We ran LAK on r2SCAN geometries on a Zn atom (bonded to 4 O; 3.74 Å from the defect) at an O vacancy (charge 0; the missing O was bonded to 2 In and 1 Zn; nearest metals In at 1.3 Å, In at 2.2 Å, Zn at 2.8 Å, Ga at 3.2 Å and In at 3.5 Å) in non-crystalline In–Ga–Zn oxide with [In]:[Ga]:[Zn] = 3:1:1 (remark: such values missed their lab check; a learned potential made the glass; includes a lasting rearrangement of the glass) and found that its C_Q(⁶⁷Zn) is 27.4 MHz.
We ran LAK on r2SCAN geometries on a Zn atom (bonded to 4 O; 2.91 Å from the defect) at an O vacancy holding one H (charge +1; as H on metal; the missing O was bonded to 3 In and 1 Zn; nearest metals Zn at 1.6 Å, In at 2.1 Å, In at 2.6 Å, Zn at 3.0 Å and In at 3.0 Å) in non-crystalline In–Ga–Zn oxide with [In]:[Ga]:[Zn] = 5:1:3 (remark: such values missed their lab check; a learned potential made the glass) and found that its C_Q(⁶⁷Zn) is -19.6 MHz.
When a Zn atom (neighbours O at 1.98, 1.99, 1.99 and 2.05 Å; nearest metal Zn at 3.00 Å; 2.2 Å from the defect) at an O vacancy (charge +2; the missing O was bonded to 1 In, 1 Ga and 2 Zn; nearest metals Ga at 2.0 Å, Zn at 2.1 Å, Zn at 2.2 Å, In at 2.4 Å and Ga at 3.5 Å) in amorphous form of InGaZnO4 is calculated with r2SCAN (remark: such values missed their lab check; a learned potential made the glass), the C_Q(⁶⁷Zn) is 22.3 MHz and the η_Q is 0.66.
When a Zn atom (bonded to 4 O at 1.93 to 2.02 Å) in non-crystalline In–Ga–Zn oxide with [In]:[Ga]:[Zn] = 5:1:6 (melt-quench model no. 2, without defects) is calculated with r2SCAN with semicore states (remark: such values missed their lab check; a learned potential made the glass), the C_Q(⁶⁷Zn) is 19.0 MHz.
We ran LAK on r2SCAN geometries on a Zn atom (neighbours O at 1.87, 1.92, 2.00 and 2.02 Å; nearest metal Zn at 2.86 Å; 2.52 Å from the defect) at interstitial H (charge +1; as a hydroxyl; nearest metals Zn at 2.5 Å, In at 2.5 Å, Zn at 2.7 Å, In at 2.8 Å and Ga at 3.5 Å) in non-crystalline In–Ga–Zn oxide with [In]:[Ga]:[Zn] = 3:1:2 (remark: such values missed their lab check; a learned potential made the glass; includes a lasting rearrangement of the glass) and found that its C_Q(⁶⁷Zn) is -25.4 MHz and its η_Q is 0.65.
When a Zn atom (bonded to 4 O; 3.57 Å from the defect) at an O vacancy (charge 0; the missing O was bonded to 1 In and 3 Zn; nearest metals Zn at 1.6 Å, Zn at 1.7 Å, In at 2.2 Å, Zn at 2.6 Å and Zn at 3.1 Å) in amorphous In-Zn-O with In:Zn = 1:5 is calculated with LAK on r2SCAN geometries (remark: such values missed their lab check; a learned potential made the glass; the sign means little, as η is near 1), the C_Q(⁶⁷Zn) is -16.0 MHz.
We ran HSE06 on r2SCAN geometries on a Zn atom (bonded to 5 O; to 6 O without the defect; 2.53 Å from the defect) at an O vacancy (charge +2; the missing O was bonded to 1 In, 1 Ga and 2 Zn; nearest metals Zn at 1.8 Å, In at 2.1 Å, Zn at 2.5 Å, Ga at 2.7 Å and Zn at 3.1 Å) in non-crystalline In–Ga–Zn oxide with [In]:[Ga]:[Zn] = 2:1:3 (remark: such values missed their lab check; a learned potential made the glass; includes a lasting rearrangement of the glass) and found that its C_Q(⁶⁷Zn) is -14.9 MHz.
We ran HSE06 on r2SCAN geometries on a Zn atom (bonded to 5 O at 1.96 to 2.42 Å) in non-crystalline In–Ga–Zn oxide with [In]:[Ga]:[Zn] = 2:1:1 (melt-quench model no. 4, without defects) (remark: such values missed their lab check; a learned potential made the glass) and found that its C_Q(⁶⁷Zn) is 34.1 MHz.
When a Zn atom (bonded to 5 O at 1.94 to 2.33 Å) in amorphous Ga-Zn oxide (Ga:Zn = 1:1) (defect-free, quenched sample 2) is calculated with LAK on r2SCAN geometries (remark: such values missed their lab check; a learned potential made the glass), the C_Q(⁶⁷Zn) is 35.3 MHz.
We ran HSE06 on r2SCAN geometries on a Zn atom (bonded to 5 O; 2.77 Å from the defect) at an O vacancy (charge +2; the missing O was bonded to 3 In and 1 Zn; nearest metals Zn at 2.1 Å, In at 2.4 Å, In at 2.6 Å, In at 2.7 Å and Zn at 2.8 Å) in amorphous In-Zn-O with In:Zn = 1:1 (remark: such values missed their lab check; a learned potential made the glass) and found that its C_Q(⁶⁷Zn) is -15.6 MHz.
We ran LAK on r2SCAN geometries on a Zn atom (bonded to 4 O; 3.51 Å from the defect) at interstitial H (charge -1; as H on metal; nearest metals Zn at 1.7 Å, Zn at 1.8 Å, Zn at 2.6 Å, Zn at 3.3 Å and Zn at 3.3 Å) in amorphous Ga-Zn-O with Ga:Zn = 1:5 (remark: such values missed their lab check; a learned potential made the glass; usually not the lowest form at this charge) and found that its C_Q(⁶⁷Zn) is 7.8 MHz.
When a Zn atom (neighbours O at 1.96, 2.00 and 2.00 Å; H at 1.64 Å; nearest metal Zn at 2.89 Å; 1.64 Å from the defect) at an O vacancy holding two H (charge 0; as two H on metals; the missing O was bonded to 1 Ga and 3 Zn; nearest metals Zn at 1.7 Å, Zn at 1.9 Å, Zn at 1.9 Å, Ga at 2.4 Å and In at 3.5 Å) in non-crystalline In–Ga–Zn oxide with [In]:[Ga]:[Zn] = 1:2:1 is calculated with HSE06 on r2SCAN geometries (remark: such values missed their lab check; a learned potential made the glass; includes a lasting rearrangement of the glass), the C_Q(⁶⁷Zn) is 17.4 MHz and the η_Q is 0.84.
When a Zn atom (bonded to 4 O at 1.92 to 2.08 Å) in amorphous In-Zn-O with In:Zn = 1:3 (melt-quench model no. 1, without defects) is calculated with HSE06 on r2SCAN geometries (remark: such values missed their lab check; a learned potential made the glass), the C_Q(⁶⁷Zn) is 24.9 MHz.
When a Zn atom (bonded to 3 O; 3.37 Å from the defect) at an O vacancy holding one H (charge +1; as H on metal; the missing O was bonded to 2 Ga and 1 Zn; nearest metals Ga at 1.7 Å, Ga at 1.9 Å, Zn at 2.0 Å, In at 3.2 Å and Zn at 3.4 Å) in non-crystalline In–Ga–Zn oxide with [In]:[Ga]:[Zn] = 1:1:2 is calculated with r2SCAN (remark: such values missed their lab check; a learned potential made the glass; the sign means little, as η is near 1), the C_Q(⁶⁷Zn) is 47.9 MHz and the η_Q is 0.93.
We ran LAK on r2SCAN geometries on a Zn atom (bonded to 4 O; 2.92 Å from the defect) at interstitial H (charge +1; as a hydroxyl; nearest metals Zn at 2.5 Å, Zn at 2.7 Å, In at 2.7 Å, Zn at 2.7 Å and Ga at 2.8 Å) in amorphous In-Ga-Zn oxide (In:Ga:Zn = 1:3:6) (remark: such values missed their lab check; a learned potential made the glass; includes a lasting rearrangement of the glass) and found that its C_Q(⁶⁷Zn) is 21.6 MHz.
We ran HSE06 on r2SCAN geometries on a Zn atom (bonded to 4 O; 3.05 Å from the defect) at an O vacancy holding one H (charge -1; as H on metal; the missing O was bonded to 1 In, 1 Ga and 2 Zn; nearest metals Zn at 1.6 Å, In at 1.6 Å, Zn at 2.1 Å, Zn at 2.4 Å and Ga at 2.9 Å) in non-crystalline In–Ga–Zn oxide with [In]:[Ga]:[Zn] = 1:1:4 (remark: such values missed their lab check; a learned potential made the glass; it may ionize in a larger cell; metals trap two of the electrons, and in HSE06 such forms are almost never as stable as charge +1) and found that its C_Q(⁶⁷Zn) is 14.4 MHz.
We ran r2SCAN with semicore states on a Zn atom (bonded to 4 O at 1.94 to 2.11 Å) in amorphous In-Zn-O with In:Zn = 1:2 (melt-quench model no. 2, without defects) (remark: such values missed their lab check; a learned potential made the glass) and found that its C_Q(⁶⁷Zn) is 35.4 MHz.
We ran LAK on r2SCAN geometries on a Zn atom (bonded to 4 O; 3.69 Å from the defect) at an O vacancy holding one H (charge +1; as H on metal; the missing O was bonded to 1 In, 1 Ga and 2 Zn; nearest metals Ga at 1.8 Å, Zn at 1.9 Å, In at 2.4 Å, Zn at 2.6 Å and Ga at 3.6 Å) in non-crystalline In–Ga–Zn oxide with [In]:[Ga]:[Zn] = 1:3:2 (remark: such values missed their lab check; a learned potential made the glass) and found that its C_Q(⁶⁷Zn) is -22.3 MHz.
When a Zn atom (bonded to 5 O at 2.01 to 2.22 Å) in amorphous In-Ga-Zn oxide (In:Ga:Zn = 4:2:3) (defect-free, quenched sample 1) is calculated with r2SCAN (remark: such values missed their lab check; a learned potential made the glass), the C_Q(⁶⁷Zn) is -11.3 MHz and the η_Q is 0.49.
When a Zn atom (bonded to 4 O at 1.88 to 2.17 Å) in amorphous Ga-Zn-O with Ga:Zn = 1:2 (melt-quench model no. 2, without defects) is calculated with HSE06 on r2SCAN geometries (remark: such values missed their lab check; a learned potential made the glass), the C_Q(⁶⁷Zn) is 27.2 MHz.
When a Zn atom (neighbours O at 1.93, 2.03, 2.05 and 2.14 Å; H at 1.79 Å; nearest metal Zn at 2.88 Å; 1.79 Å from the defect) at interstitial H (charge -1; as H on metal; nearest metals Zn at 1.8 Å, In at 1.8 Å, Zn at 3.0 Å, Ga at 3.0 Å and In at 3.0 Å) in amorphous In-Ga-Zn oxide (In:Ga:Zn = 2:1:2) is calculated with LAK on r2SCAN geometries (remark: such values missed their lab check; a learned potential made the glass; usually not the lowest form at this charge; includes a lasting rearrangement of the glass), the C_Q(⁶⁷Zn) is 19.7 MHz and the η_Q is 0.79.